Simulation summary

sulvanite-type Cu3VTe4 (P-43m), temperature: 300 / derived from AMSET without the carriers' screening of phonons (r2SCAN's bands fitted to HSE06's, with spin-orbit coupling), and from the phonons' Boltzmann equation (r2SCAN) / peak figure of merit with electrons at 600 K for the lattice scaled from 300 K: 0.71
BaMgZnP2 (P3m1) / r2SCAN+rVV10 / shear modulus: 42 GPa / Young's modulus: 102 GPa
InGaSeS (P6_3mc) / HSE06+D3 / calculated least direct gap: 1.73 eV / calculated band gap with spin-orbit coupling: 1.72 eV / density: 5.01 g/cm³ / energy above competing phases: 43 meV/atom
MgScS2 (R-3m), (10-14) surface / r²SCAN / work function: 2.52 eV
MgZnS2 (Cmmm) / ensemble Monte Carlo (on r2SCAN's valleys corrected by HSE06) / fall of the electrons' velocity between the field of its maximum and twice that field: 20 % / maximum drift velocity of electrons: 1.83 10⁷ cm/s / field at which electrons reach 90% of their maximum velocity: 93 kV/cm / electron mobility along the field by Monte Carlo: 310 cm²/(V s) / field at the electrons' peak velocity: 130 kV/cm / mean energy of electrons at 100 kV/cm: 0.158 eV
pyrochlore Lu2Sn2O7 / HSE06 / volume: 12.4 Å³/atom
FeCoAlSi (F-43m), spin-orbit: if heavy / r²SCAN / phonon-limited resistivity at 300 K along the best direction in r2SCAN, with any correction for spin-orbit coupling: 6.30 μΩ cm / ratio of the highest to the lowest resistivity by direction in r2SCAN, with any correction for spin-orbit coupling: 1.00 / phonon-limited resistivity at 77 K by Ziman's formula in r2SCAN, with any correction for spin-orbit coupling: 0.39 μΩ cm / rise of the phonon-limited resistivity with temperature at 300 K in r2SCAN, with any correction for spin-orbit coupling: 0.444 % per K / Drude lifetime of the electrons at 300 K in r2SCAN, with any correction for spin-orbit coupling: 89.8 fs / plasma energy in r2SCAN, with any correction for spin-orbit coupling: 2.94 eV
Ti2Rh5Ga (Pbam) / r²SCAN / magnetic moment: 0.00 μB/atom
Be8BC3 (Pm-3m), spin-orbit: if heavy / anisotropic Eliashberg theory in r2SCAN / superconducting temperature by anisotropic Eliashberg theory in r2SCAN, with any correction for spin-orbit coupling: 1.6 K
CaCu2GeTe4 (I-42m) / HSE06 / calculated band gap: 1.42 eV
Sc2C (R-3m) / r²SCAN / formation energy: -0.58 eV/atom
Lu2Cu6In3GaO12 (P-31m) / r2SCAN+U / bulk modulus: 141 GPa
BiTa3S6 (R-3c) / HSE06 / formation energy: -1.08 eV/atom
NbSe2I2 (C2/m), (010) surface / r2SCAN+rVV10 / surface energy: 0.30 J/m2
In2GaAlSiTe4 (P1), temperature: 600, bands: hse06, carriers: holes, doping: 19 / r2SCAN's bands fitted to HSE06's (with spin-orbit coupling) / band gap of the bands used, in HSE06 with spin-orbit coupling: 1.70 eV
GaAsO4 (P2_1/c) / HSE06 / calculated least direct gap: 3.14 eV
TaNb3N4 (P-6m2), double counting: following, kelvin: 600, wavelength: 365 / r2SCAN+DMFT at 600 K with no U on the anions, paramagnetic, from the conductivity under 0.5 eV / plasma energy of the conductivity under 0.5 eV by DMFT: 1.57 eV
Ba5Nb2O9 (I4/mmm) / r²SCAN / density: 6.27 g/cm³ / energy above competing phases: 11 meV/atom / states at Fermi level: 0.25 per eV per atom
WBSe3 (R-3m) / Boltzmann equation in r2SCAN+rVV10 / share of the lattice thermal conductivity that is tunnelling between modes at 300 K by the Boltzmann equation in r2SCAN: 0.13 % / mean width of the phonons, as a share of their frequency, at 300 K by the Boltzmann equation in r2SCAN: 0.21 % / mean lattice thermal conductivity in r2SCAN with dispersion forces at 300 K: 49.9 W/(m K)
Pb3SbTe2 (P-3m1) / r2SCAN+rVV10, from the Fermi surface / mean plasma frequency: 4.13 eV
MgRh2S4 (Fd-3m), temperature: 300 / Boltzmann equation in the hybrid HSE06 / mean lattice thermal conductivity in HSE06 at 300 K: 31.1 W/(m K) / lattice thermal conductivity in its worst direction at 300 K by the Boltzmann equation in HSE06: 31.12 W/(m K) / ratio of the best direction's lattice thermal conductivity to the worst's at 300 K by the Boltzmann equation in HSE06: 1.00 / mean width of the phonons, as a share of their frequency, at 300 K by the Boltzmann equation in HSE06: 0.34 % / share of the lattice thermal conductivity that is tunnelling between modes at 300 K by the Boltzmann equation in HSE06: 0.92 %
KCaVO4 (P2_1/c), temperature: 300 / r²SCAN / lattice thermal conductivity along c at 300 K by the Boltzmann equation in r2SCAN: 0.94 W/(m K)
TlSb2I3 (C2/m) / r2SCAN+rVV10 / density: 5.90 g/cm³ / energy above competing phases: 63 meV/atom / cohesive energy: 2.38 eV/atom
Ba2SrO3 (Immm) / r²SCAN / magnetic moment: 0.00 μB/atom